compound & case & method & remark & ETS(covered) − ETS(clean), both relative to the gas phase [eV] \\
\hline
the reaction CH3OH* → CH3* + OH* on Rh(211) precovered with 1.7 acac per nm² & 1.78 nm² cell, acac: acetylacetonate & optB88-vdW//rev-vdW-DF2 & the same calculation in rev-vdW-DF2 missed its lab check on clean surfaces' barriers; the clean surface's cell may differ in width & 0.04 \\
decomposition of adsorbed Ru(acac)3 to adsorbed Ru(acac)2 and adsorbed acetylacetonate on the ruthenium (0001) surface precovered with 13.2 aluminum atoms per square nanometer & 1.59 nm² cell, acac: acetylacetonate & r2SCAN+rVV10//rev-vdW-DF2 & the same calculation in rev-vdW-DF2 missed its lab check on clean surfaces' barriers; the surface itself rearranges; the search may have missed a lower arrangement of the layer; DFT didn't follow the whole path; the clean surface's value is doubtful & 0.94 \\